DFT results

IrRuO3 [Pm-3m] was studied in rev-vdW-DF2 (remark: doubtful), where its net spin moment equals 0.00 Bohr magnetons per atom.
Within DFT (LDA), CrIr3 [P63/mmc] (+0.75% uniaxial strain along [0001]) is found to have a net spin moment of 0.00 Bohr magnetons per atom.
Within HSEsol, Fe5Co2Ni5 [No. 12] (+2.25% [010]/[001] shear strain) is found to have a net spin moment of 1.88 Bohr magnetons per atom.
Within DFT-r2SCAN, BaMnOsO6 [No. 149] (uud spin arrangement) is found to have a net spin moment of 0.11 Bohr magnetons per atom.
Cu3Co4Ni5 [No. 25] was studied in AM05, where its net spin moment equals 0.79 Bohr magnetons per atom.
Within DFT-HSE06, Mn2Al5Ga [Pbam] (remark: not the ground state) is found to have a net spin moment of 0.00 Bohr magnetons per atom.
Rh4NiCu5 [P3m1] was studied in DFT-HSE06, where its net spin moment equals 0.18 Bohr magnetons per atom.
Within N12, SrRhPdO6 [P312] is found to have a net spin moment of 0.32 Bohr magnetons per atom.
Within DFT-HSE06, Bi3RuAl2O9 [P-3m1] is found to have a net spin moment of 0.07 Bohr magnetons per atom.
Within DFT-PBEsol, wolframite-type nickel molybdate (ε_[010] = +0.8%, uniaxial) is found to have a net spin moment of 0.33 Bohr magnetons per atom.
Within PBEsol+SOC, Ti2NiF9 [No. 164] is found to have a net spin moment of 0.18 Bohr magnetons per atom.
Co2CrGaO6 [No. 146] ((0001) plane strained biaxially by -1.6%) was studied in WC, where its net spin moment equals 0.30 Bohr magnetons per atom.
Within revTPSS, CuSO4 [I-4] (on the lattice of AgSO4) (remark: doubtful: the cells may be in different spin or electronic states, so their differences needn't come from the stated change) is found to have a net spin moment of 0.00 Bohr magnetons per atom.
Within DFT-HSE06, Co2NiPt2 [No. 160] is found to have a net spin moment of 1.27 Bohr magnetons per atom.
Within DFT-PBEsol, PuOs2Ge2 [No. 139] is found to have a net spin moment of 1.01 Bohr magnetons per atom.
Within DFT-r2SCAN, MoCo3 [I4/mmm] (on the lattice of MoPt3) (remark: doubtful) is found to have a net spin moment of 1.16 Bohr magnetons per atom.
Within PBEsol+U, NiGaF5 [No. 71] is found to have a net spin moment of 0.29 Bohr magnetons per atom.
Within DFT-HSE06, Zn5MnPt6 [No. 71] (remark: not the ground state) is found to have a net spin moment of 0.39 Bohr magnetons per atom.
TiZr2CrN4 [No. 160] was studied in DFT-r2SCAN, where its net spin moment equals 0.25 Bohr magnetons per atom.
Within MS0, NdPt2SiGe [No. 107] (+1.2% [001]/[100] shear strain) is found to have a net spin moment of 0.65 Bohr magnetons per atom.
PtCuF4 [No. 71] (uniaxial [100] strain of +3%, laterally clamped) was studied in DFT-r2SCAN, where its net spin moment equals 0.11 Bohr magnetons per atom.
TaTi2 [Fd-3m] was studied in optB88-vdW, where its net spin moment equals 0.53 Bohr magnetons per atom.
Within PBEsol+U, ilmenite-type MnGeO3 [R-3] (-0.5% biaxial strain in the (0001) plane) is found to have a net spin moment of 0.00 Bohr magnetons per atom.
Ti3Ru [Fm-3m] was studied in vdW-DF, where its net spin moment equals 0.57 Bohr magnetons per atom.
Within PBEsol+SOC, NiCo2 [No. 227] (keeping the RhCo2 lattice) is found to have a net spin moment of 1.37 Bohr magnetons per atom.
Within DFT-r2SCAN, gadolinium trihydride [No. 194] ((0001) plane strained biaxially by -1%) is found to have a net spin moment of 1.75 Bohr magnetons per atom.
Within DFT-PBEsol, manganese molybdate [No. 125] (keeping the CaMoO4 lattice) is found to have a net spin moment of 0.83 Bohr magnetons per atom.
Mo3Fe2 [P4/mmm] was studied in DFT-PBEsol, where its net spin moment equals 0.76 Bohr magnetons per atom.
Within DFT-PBEsol, MnFeCoNi5 [No. 123] is found to have a net spin moment of 1.29 Bohr magnetons per atom.
BeMnO2 [No. 122] was studied in DFT-PBEsol (remark: not the ground state), where its net spin moment equals 1.25 Bohr magnetons per atom.
Mn2SeTe [No. 59] was studied in DFT-PBEsol (remark: not the ground state), where its net spin moment equals 2.10 Bohr magnetons per atom.
Mn7Ga2O6 [No. 12] was studied in DFT-HSE06, where its net spin moment equals 2.09 Bohr magnetons per atom.